Calculated properties

[DFT-r2SCAN] 3C-SiC (F-43m), Pt_Si, q = +1, spin S = 1/2 (remark: rough, as its electronic state depends on the k-points; sensitive to a small gap between the defect's levels): stretching force constant between Pt and C (the 3 nearest C) = 9.3 eV/Å², stretching force constant between Pt and C (the 4th nearest C) = 7.2 eV/Å²